Simulation summary

Calculations on F diffusion along the coincidence interface of Mo(110) with Si-terminated 3C-SiC(111) (matched at 6:5 surface cells, rotated by 19.5°, SiC strained by 2.3% and 0.2%) with RPBE (remark: the same calculation in r2SCAN missed its lab check; an idealized interface) yield a migration barrier of the interstitial F (along [-111]) of 1.33 eV and a migration barrier of the interstitial F (along [1-12]) of 1.61 eV.